With HSE06-D3//r2SCAN+rVV10, we obtain for W(CO)6/Si(100)-(2×1) with OH and H on opposite ends of each dimer and every OH on the same side of the row (coverage 0.85 per nm², intact) (remark: not checked against measurements) an adsorption energy (negative if bound) of -0.59 eV.
Calculations on atomic F adsorbed on Ir(111) precovered with 3.9 CO per nm² (1.03 nm² cell) with RPBE//rev-vdW-DF2 (remark: the same calculation in rev-vdW-DF2 missed its lab check on clean surfaces) yield an adsorption energy (negative if bound) of -3.09 eV and a change in adsorption energy from the clean surface (positive if weaker) of 0.10 eV.
With r2SCAN+rVV10, we obtain for AsH3 on amorphous Si3N4 bearing NH2 and NH at 4.3 and 4.3 per nm², respectively (coverage 0.86 per nm², intact) (remark: not checked against measurements; one small patch, and a learned potential made the glass; the surface is metastable, as it has a lower form) an adsorption energy (negative if bound) of -0.36 eV.
Calculations on SiF4 adsorbed on bare InP(110) (coverage 0.68 per nm², intact) with r2SCAN+rVV10 (remark: this method missed its lab check) yield an adsorption energy (negative if bound) of -0.47 eV.
With r2SCAN+rVV10, we obtain for RuCp2 adsorbed on α-cristobalite SiO2(101) with 4.9 single silanols per nm² (coverage 0.61 per nm², intact) (remark: this method missed its lab check) an adsorption energy (negative if bound) of -0.81 eV.
With r2SCAN+rVV10, we obtain for CoCp(CO)2 adsorbed on hydroxylated monoclinic HfO2(-111), with 2.3 terminal OH, 2.3 bridging OH and 2.3 H2O per nm² (coverage 0.76 per nm², intact) (remark: not checked against measurements) an adsorption energy (negative if bound) of -0.85 eV.
With vdW-DF2, we obtain for SiCl4 adsorbed on bare tetragonal W2N(001), of the β-Mo2N type (coverage 0.68 per nm², intact) (remark: the same calculation in r2SCAN+rVV10 missed its lab check; the clean slab has a lower form in this method; the surface is metastable, as it has a lower form; at best metastable, as a reacted form is lower in r2SCAN+rVV10; a bond of the surface opens) an adsorption energy (negative if bound) of -1.91 eV.
With RPBE//rev-vdW-DF2, we obtain for the SiBr3I–MoSi2(110) adsorption system (tetragonal substrate, molybdenum/silicon surface termination) (remark: the same calculation in rev-vdW-DF2 missed its lab check) an adsorption energy (negative if bound) of -1.14 eV and a formation energy (against HBr(g), SiH4(g), HI(g) and H2(g)) of -3.69 eV.
With rev-vdW-DF2, we obtain for 2,4-dimethyl-1,3-pentadiene adsorbed on bare Cu(111) (coverage 1.14 per nm², intact) (remark: the same calculation in r2SCAN+rVV10 missed its lab check) an adsorption energy (negative if bound) of -0.84 eV.
With optB88-vdW//rev-vdW-DF2, we obtain for Ni(acac)2 adsorbed on Ni/Si-terminated NiSi(111) (acac: acetylacetonate) (remark: the same calculation in rev-vdW-DF2 missed its lab check; an adsorbed state has a lower form, perhaps behind a barrier) an adsorption energy (negative if bound) of -2.65 eV and a formation energy (against Ni(s), CH4(g), H2O(g) and H2(g)) of 8.13 eV.
Calculations on SnCl4 adsorbed on hydroxylated anatase TiO2(001) with 4.7 × 10¹⁴ terminal OH per cm² (coverage 0.78 per nm², intact) with r2SCAN+rVV10 (remark: not checked against measurements; the real surface's reconstruction is left out) yield an adsorption energy (negative if bound) of -0.83 eV.
With RPBE-D3//r2SCAN+rVV10, we obtain for GaEt3 adsorbed on bare wurtzite ZnO(10-10) (coverage 0.75 per nm², intact) (remark: not checked against measurements) an adsorption energy (negative if bound) of -1.99 eV.